First-principles data

compound  system  method  remark  minimum bond distance r_min(Ta–Ta) [angstrom]  maximum Ta–Ta bond length [angstrom]  d(Ta–Si_ads) [angstrom]
clean (110) surface of tantalum  surface Ta atom (bonded to 10 Ta, and to Si of the adsorbate; level with the adsorbate-free surface's top heavy atom) beside the adsorbed product of the step SiH2Cl2 → SiH2Cl* + Cl*, surface coverage 0.81 nm⁻²  r2SCAN+rVV10  the product may have lower forms  2.79  3.37  2.67